Simulation summary

| Formula | Space group | Theory | Remark | Result |
|---|---|---|---|---|
| TiZrHfTeS5 | P1 | r2SCAN+D3(BJ) | without LO-TO splitting | highest zone-center phonon 329 cm-1 |
| TeSe2 | R-3m | LDA | doubtful: it includes the strain energy of another functional's geometry | formation energy 0.0 eV/atom |
| Ga2ZnSc3 | P4/mmm | optB88-vdW | - | density of states within about 0.2 eV of the Fermi level 0.601 states/eV per atom |
| AgPd3Zr2 | P4mm | MACE-MPA-0 (machine-learned potential) | - | shear modulus (Hill average) 49.15 GPa; Young's modulus (Hill average) 132.1 GPa; elastic constant C11 168.9 GPa; elastic constant C12 135.8 GPa; elastic constant C13 104.3 GPa; elastic constant C33 253.0 GPa |